{"formula": "Cs2Cu2As2Se5", "sg": "C2", "xc": "the learned potential PET-MAD, at its own relaxed structure and not DFT's", "volume in a learned potential, at its own relaxed structure [Å³ per atom]": 34.96, "formation energy in a learned potential, at its own relaxed structures [eV per atom]": -0.500, "energy above rivals in a learned potential, at its own relaxed structures [meV per atom]": 114}
{"formula": "NdRh6B2Bi", "sg": "Fm-3m", "xc": "the learned potential PET-OMat, at its own relaxed structure and not DFT's", "volume in a learned potential, at its own relaxed structure [Å³ per atom]": 15.19, "formation energy in a learned potential, at its own relaxed structures [eV per atom]": -0.404, "energy above rivals in a learned potential, at its own relaxed structures [meV per atom]": 63}
{"formula": "Mn3Ni12Pt8B6 (manganese nickel platinum boride)", "sg": "Fm-3m", "xc": "the learned potential PET-OMATPES, at its own relaxed structure and not DFT's", "volume in a learned potential, at its own relaxed structure [Å³ per atom]": 11.36, "formation energy in a learned potential, at its own relaxed structures [eV per atom]": -0.311, "energy above rivals in a learned potential, at its own relaxed structures [meV per atom]": 97}
{"formula": "Tb2Os2CuSi (terbium osmium copper silicide)", "sg": "C2/m", "xc": "the learned potential PET-OMat, at its own relaxed structure and not DFT's", "volume in a learned potential, at its own relaxed structure [Å³ per atom]": 17.41, "formation energy in a learned potential, at its own relaxed structures [eV per atom]": -0.419, "energy above rivals in a learned potential, at its own relaxed structures [meV per atom]": 79}
{"formula": "Li3AgNb2O4", "sg": "R-3m", "xc": "the learned potential PET-MAD, at its own relaxed structure and not DFT's", "volume in a learned potential, at its own relaxed structure [Å³ per atom]": 10.92, "formation energy in a learned potential, at its own relaxed structures [eV per atom]": -2.107, "energy above rivals in a learned potential, at its own relaxed structures [meV per atom]": 34}
{"formula": "Gd-Mg-Au-In compound Gd5Mg2Au10In3", "sg": "I4/mmm", "xc": "the learned potential PET-OMATPES, at its own relaxed structure and not DFT's", "volume in a learned potential, at its own relaxed structure [Å³ per atom]": 21.27, "formation energy in a learned potential, at its own relaxed structures [eV per atom]": -0.767, "energy above rivals in a learned potential, at its own relaxed structures [meV per atom]": 16}
{"formula": "NaCaLaSb2", "sg": "P3m1", "xc": "the learned potential PET-MAD, at its own relaxed structure and not DFT's", "volume in a learned potential, at its own relaxed structure [Å³ per atom]": 33.56, "formation energy in a learned potential, at its own relaxed structures [eV per atom]": -1.127, "energy above rivals in a learned potential, at its own relaxed structures [meV per atom]": 63}
{"formula": "PdB2F8", "sg": "P-3", "xc": "the learned potential PET-MAD, at its own relaxed structure and not DFT's", "volume in a learned potential, at its own relaxed structure [Å³ per atom]": 12.33, "formation energy in a learned potential, at its own relaxed structures [eV per atom]": -2.470, "energy above rivals in a learned potential, at its own relaxed structures [meV per atom]": 75}
{"formula": "ScPtGe (scandium platinum germanide)", "sg": "Pnma", "xc": "the learned potential PET-MAD, at its own relaxed structure and not DFT's", "volume in a learned potential, at its own relaxed structure [Å³ per atom]": 17.49, "formation energy in a learned potential, at its own relaxed structures [eV per atom]": -1.135, "energy above rivals in a learned potential, at its own relaxed structures [meV per atom]": 32}
{"formula": "MgAu5Sb (magnesium gold antimonide)", "sg": "P4/mmm", "xc": "the learned potential PET-MAD, at its own relaxed structure and not DFT's", "volume in a learned potential, at its own relaxed structure [Å³ per atom]": 19.79, "formation energy in a learned potential, at its own relaxed structures [eV per atom]": -0.176, "energy above rivals in a learned potential, at its own relaxed structures [meV per atom]": 65}
{"formula": "NdMg7C2 (neodymium magnesium carbide)", "sg": "P4/mmm", "xc": "the learned potential PET-OMat, at its own relaxed structure and not DFT's", "volume in a learned potential, at its own relaxed structure [Å³ per atom]": 21.20, "formation energy in a learned potential, at its own relaxed structures [eV per atom]": 0.034, "energy above rivals in a learned potential, at its own relaxed structures [meV per atom]": 80}
{"formula": "Na2LiSe3 (sodium lithium selenide)", "sg": "P1", "xc": "the learned potential PET-MAD, at its own relaxed structure and not DFT's", "volume in a learned potential, at its own relaxed structure [Å³ per atom]": 24.14, "formation energy in a learned potential, at its own relaxed structures [eV per atom]": -0.986, "energy above rivals in a learned potential, at its own relaxed structures [meV per atom]": 48}